Compound, Space group, Case, Functional, Remark, Result
the gas-phase reaction Zr(vinyl)(NMe2)3 → ZrH(NMe2)3 + C2H2, -, -, transition-state theory on CCSD(T)//PBE0-D3(BJ), not checked against measurements, log10 of the high-pressure rate constant in s⁻¹ (200 °C) -7.8; log10 of the high-pressure rate constant in s⁻¹ (300 °C) -4.1; log10 of the high-pressure rate constant in s⁻¹ (400 °C) -1.5
polar orthorhombic (space group No. 29) ZrO2 co-substituted with Y (12.5% of cation sites) and Ce (6.25% of cation sites) plus compensating O-site vacancies (3.12% of O sites), -, "stress-free, one quasi-random Zr26Y4Ce2O62 cell, lowest unconstrained path found for polarization reversal in 32 formula units", r2SCAN+rVV10, the polar phase is strongly distorted, volume per cation site (at the transition state) 34.87 Å³; theoretical band gap (at the transition state) 2.11 eV
gas-phase reaction In(vinyl)Cl2 → InCl2 + vinyl, -, -, CCSD(T)//PBE0-D3(BJ), not checked against measurements, bond dissociation enthalpy at 298 K 292.9 kJ/mol
adlayer of acac on Si-terminated PtSi(011) (axes b < a < c), -, "1.58 nm² cell, acac: acetylacetonate", rev-vdW-DF2, lies above a mixture of thinner and denser layers in rev-vdW-DF2, work function (3.2 per nm²) 3.83 eV; mean Bader charge per adsorbate (3.2 per nm²) -1.05 e
M-phase (P21/c) ZrO2 (011) film with 8 layers of metal ions and vacuum on both sides, -, with 2 H2O taken up on each face per 38 Å² cell, r2SCAN+rVV10, not checked against measurements, "effective coordination number in cation layer 1 (counted from the surface, mean of both faces) 6.0; effective coordination number in cation layer 2 (counted from the surface, mean of both faces) 6.7; effective coordination number in cation layer 3 (counted from the surface, mean of both faces) 6.7; effective coordination number in cation layer 4 (counted from the surface, mean of both faces) 6.7"
"hydroxylated monoclinic HfO2(-111) surface (2.3 terminal OH/nm², 2.3 bridging OH/nm²)", -, "surface O atom (bonded to O and 3 Hf; 1.3 Å below the adsorbate-free surface's top heavy atom) beside reacted XeF2 (split into Xe (on Hf) and 2 × F (on Hf)), coverage 0.76 per nm²", r2SCAN ΔSCF on r2SCAN+rVV10 geometries, "its lab check passed, but had no case like this; other products may be lower", initial-state part of the O 1s shift (relative to the substrate's own line) 2.45 eV
w-Al0.75Sc0.25N with 6.25% Si and 2.08% compensating vacancies on the cation sublattice, -, "(0001) film at +3% biaxial strain, one quasi-random Al32Sc12Si3N48 cell, single domain", r2SCAN+rVV10, -, clamped-ion elastic constant C33 358 GPa
"bare Ge(100), with buckled dimers (p(2×2))", -, "PH3 adsorbed, 1.28 nm² cell", r2SCAN+rVV10, -, shortest distance from the molecule's P to the surface's Ge 2.39 Å
Ga-Zn-O in the amorphous phase (Ga:Zn at. ratio 5:1), -, "O atom (bonded to 3 Ga; 2.63 Å from the defect) at interstitial H (charge -1; as H on metal; nearest metals Ga at 1.5 Å, Ga at 1.8 Å, Ga at 3.0 Å, Ga at 3.1 Å and Ga at 3.2 Å)", DFT (r2SCAN), such values missed their lab check; a learned potential made the glass; usually not the lowest form at this charge, quadrupole coupling C_Q of ¹⁷O 4.88 MHz; field-gradient asymmetry η 0.66
MoCl4* on Mo(110), -, -, rev-vdW-DF2, "this method missed its lab check; some starts fell apart, so it may be short-lived", "adsorption energy (negative if bound) -5.74 eV; formation energy (against Mo(s), HCl(g) and H2(g)) -6.21 eV"
"initially bare amorphous InGaZnO4, after adsorbing 12.0 HBr per nm²", -, "removal of one surface atom as InBr3(g), 1.16 nm² cell", r2SCAN+rVV10, "not checked against measurements; a rebuilt layer, which a real surface needn't reach; an upper bound; one patch of a glass that a learned potential made", "removal energy (at the easiest site found, with any ligands taken from the surface) 2.42 eV"
SiH2I adsorbed on Si-terminated CoSi2(111) precovered with 16.1 Si per nm², -, 1.12 nm² cell, rev-vdW-DF2, -, net Bader charge on the adsorbate 0.03 e; work function change on adsorption -0.13 eV; highest harmonic wavenumber of the adsorbate 2158 cm-1
the gas-phase dissociation ZrCl3(NC4H8)⁻ → ZrCl2(NC4H8) + Cl⁻, -, ligand: pyrrolidino, ωB97M-V//ωB97X-D3(BJ), not checked against measurements, dissociation energy at 0 K 2.51 eV
reaction Ni(tmeda)Cl2(g) + 4 SiH3Cl(g) → NiSi(s) + tmeda(g) + 3 SiCl2(g) + 6 H2(g), -, tmeda: tetramethylethylenediamine, RPBE//rev-vdW-DF2, "this method missed its lab check, putting depositions too far uphill", electronic reaction energy 1.87 eV; reaction free energy with each gas at 1 bar (200 °C) -1.72 eV; reaction free energy with each gas at 1 bar (300 °C) -2.38 eV; reaction free energy with each gas at 1 bar (400 °C) -3.04 eV
exit-channel complex of the gas-phase MoI4 + AlH3 → MoHI3 + AlH2I ligand exchange, -, triplet, PBE0-D3(BJ)//ωB97X-D3(BJ), not checked against measurements, enthalpy at 298 K relative to the separated reactants -142.3 kJ/mol
adlayer of IrCp on Ir(211), -, 1.82 nm² cell, rev-vdW-DF2, not checked against measurements, "mean formation energy per adsorbate (4.4 per nm², against Ir(s), CH4(g) and H2(g)) 5.09 eV"
hexagonal silicon carbide, #186, "Tl_Si at a triple Shockley stacking fault (3SSF) of type (5,3) on (0001), 4H polytype, Zhdanov numbers counted towards the Si face, charge -1, relative to its hexagonal site in the bulk on the polar fault's lower-energy side", r2SCAN (VASP), not checked against measurements; uncertain by about 0.01 eV from the potential step across the fault, "site energy (0.9 Å from the fault's middle towards the anion face, in cubic stacking) 0.136 eV; site energy (1.6 Å from the fault's middle towards the cation face, in hexagonal stacking) 0.053 eV; site energy (3.5 Å from the fault's middle towards the anion face, in cubic stacking) 0.203 eV; site energy (4.1 Å from the fault's middle towards the cation face, in cubic stacking) 0.148 eV; site energy (13.5 Å from the fault's middle towards the anion face, in cubic stacking) 0.338 eV"
a-SiO2 with a surface OH coverage of 4.1 per nm², -, "reaction [C4H9O3P]H* + Hf(NEtMe)4 → [C4H9O3P]Hf(NEtMe)3* + HNEtMe (Hf(NEtMe)4 = tetrakis(ethylmethylamido)hafnium) at a full inhibitor layer of butylphosphonic acid (bound by BuPO3H2 + OH* → PC4H10O3* + H2O; 3.4 per nm²), 1.45 nm² cell, gas at 10 Pa", transition-state theory on ωB97M-V//r2SCAN+rVV10, "not checked against measurements; from a constrained structure, not a true saddle; one patch of a glass that a learned potential made; the slab has a lower form; the top may be a constrained point on the way into the layer; with estimated vibrations", Arrhenius activation energy of the reaction from the adsorbed state (250 °C) 0.45 eV; log10 of the rate constant of the reaction from the adsorbed state in s⁻¹ (250 °C) 4.7; log10 of the reaction probability per collision (250 °C) -6.1
(10-10)-oriented 180° domain wall in MgS with the wurtzite structure, -, "the zigzag inversion boundary IDB*, at -3% biaxial strain across the polar axis", HSE06 on r2SCAN+rVV10 geometries, not checked against measurements, wall energy 95.6 mJ/m²; barrier for the whole wall to move one step 259.6 mJ/m²
free pair of neutral argon and krypton atoms, -, "lowest electronic state found, classical scattering by the repulsive part of the potential, by centre-of-mass energy", scalar-relativistic PBE0, the same calculation in r2SCAN missed its lab check on noble gases' repulsion below 80 eV, momentum-transfer cross section (at 100 eV) 4.43 Å²; momentum-transfer cross section (at 300 eV) 2.49 Å²; momentum-transfer cross section (at 1000 eV) 1.17 Å²; momentum-transfer cross section (at 3000 eV) 0.561 Å²
"N2O adsorbed on Si(100)-(2×1), with one H on each dimer atom", -, "coverage 0.85 per nm², intact", r2SCAN+rVV10, "not checked against measurements; at best metastable, as a reacted form is lower in r2SCAN+rVV10", adsorption energy (negative if bound) -0.18 eV
"In-Ga-Zn oxide (amorphous, 2:1:2 metal atomic ratio)", -, "O atom (bonded to 2 In and 2 Zn; 3.14 Å from the defect) at an O vacancy (charge 0; the missing O was bonded to 3 In; nearest metals In at 1.8 Å, In at 1.9 Å, In at 2.5 Å, In at 3.2 Å and Zn at 3.5 Å)", DFT (r2SCAN), not checked against measurements; a learned potential made the glass; with the core hole its sign may differ, initial-state O 1s binding-energy shift (relative to its element's mean in the defect-free film) 0.44 eV; initial-state O 1s binding-energy shift (relative to the same atom without the defect) -0.04 eV
Ag, Fm-3m, "free-standing 2.04 nm diameter [110] nanowire, 55 atoms per repeat", DFT (r2SCAN), -, density of states at the Fermi level 0.270 states/(eV atom)
amorphous In-Zn oxide (In:Zn = 1:3), -, "Zn atom (bonded to 4 O at 1.91 to 2.01 Å), defect-free, quenched sample 3", DFT (r2SCAN), such values missed their lab check; a learned potential made the glass, quadrupole coupling C_Q of ⁶⁷Zn 21.7 MHz; field-gradient asymmetry η 0.24
the reaction SiClI3* → SiI3* + Cl* on Si-terminated C49-TiSi2(021) (axes a < c < b), -, -, harmonic transition-state theory on rev-vdW-DF2, "this method missed its lab check on barriers; the path may rise further; only an estimate, as no saddle converged; further bonds break past the saddle", log10 of the forward rate constant in s⁻¹ (200 °C) 10.3; log10 of the forward rate constant in s⁻¹ (300 °C) 10.6; log10 of the forward rate constant in s⁻¹ (400 °C) 10.9; log10 of the reaction probability per collision from the gas (300 °C) -2.0
"In-Ga-Zn oxide (amorphous, 1:4:1 metal atomic ratio)", -, "Ga atom (bonded to 4 O; 3.65 Å from the defect) at an O vacancy holding one H (charge +1; as H on metal; the missing O was bonded to 1 In and 2 Ga; nearest metals Ga at 1.7 Å, Ga at 1.9 Å, In at 2.2 Å, Ga at 3.4 Å and In at 3.4 Å)", DFT (r2SCAN), such values missed their lab check; a learned potential made the glass, quadrupole coupling C_Q of ⁷¹Ga 13.1 MHz; field-gradient asymmetry η 0.75
reaction Rh(chd)* + O* → Rh(cyclo[CH2CHCHCHCHCH])* + OH* on Rh(111), -, "chd: 1,3-cyclohexadiene", harmonic transition-state theory on RPBE//rev-vdW-DF2, -, "log10 of the forward rate constant in s⁻¹ (200 °C, per site at unit coverages) 1.5; log10 of the forward rate constant in s⁻¹ (300 °C, per site at unit coverages) 3.5; log10 of the forward rate constant in s⁻¹ (400 °C, per site at unit coverages) 4.9; log10 of the backward rate constant in s⁻¹ (300 °C, per site at unit coverages) 8.8"
WC, P-6m2, "(11-20) surface, WC-type structure, 16.0 Å slab, relaxed in the 1×1 cell, cut between atomic planes 1.46 Å apart, with W and C outermost on both sides, for the C atom 0.06 Å below the outermost atom", DFT (r2SCAN), r2SCAN probably overstates the clean faces' magnetism, outward displacement from the bulk site -0.17 Å; lateral displacement from the bulk site 0.13 Å; Bader charge -1.25 e; shortest C-W distance 2.032 Å; atomic magnetic moment 0.02 μB
"near-interface V_O, amorphous HfO2 on 1L WSe2", -, "1.5 Å into the amorphous HfO2 from interface 2, at a site bonded to 3 Hf", r2SCAN+rVV10, one site in one model; one charge is only metastable; a nearby site is lower; a lower state of another sort isn't counted; a lower structure may be missing; the same calculation in HSE06 missed its lab check, transition level above valence band of monolayer WSe2 (+2/+1) 1.46 eV
an O vacancy near the interface of amorphous HfO2 on amorphous InGa3Zn2O8, -, "5.8 Å into the amorphous HfO2 from interface 1, total charge +1, reaction: H in the O vacancy → the vacancy + H on a nearby anion", r2SCAN + harmonic transition-state theory, one path at one site in one model; may include a change elsewhere in the stack; a lower spin state wasn't relaxed; only H's modes are counted; no tunnelling; not checked against measurements, "kinetic isotope effect on the forward rate, hydrogen over deuterium (at 125 °C) 1.9; kinetic isotope effect on the forward rate, hydrogen over deuterium (at 400 °C) 1.6"
"surface-fluorinated wurtzite ZnO(10-10), θ(F) = 11.9 nm⁻²", -, "reaction Zn(N2H4)2* + 2 F* → Zn vacancy + ZnF2(N2H4)2(g) at a top Zn atom (originally bonded to 4 F and 1 O), 1.34 nm² cell", RPBE//r2SCAN+rVV10, "not checked against measurements; a state may be metastable; the surface is metastable, as it has a lower form", desorption energy of the etch product 1.14 eV
orthorhombic NiW3B3, #63, "r2SCAN structure, axes a < b < c", LAK + Boltzmann transport with a constant mean free path, not checked against measurements, "transverse orbital magnetoresistance Δρ/ρ (averaged over three axes, with field times mean free path at 100 T nm) 1.5 %; transverse orbital magnetoresistance Δρ/ρ (averaged over three axes, with field times mean free path at 1000 T nm) 37 %; longitudinal orbital magnetoresistance Δρ/ρ (averaged over three axes, with field times mean free path at 100 T nm) 0.64 %; longitudinal orbital magnetoresistance Δρ/ρ (averaged over three axes, with field times mean free path at 1000 T nm) 14 %"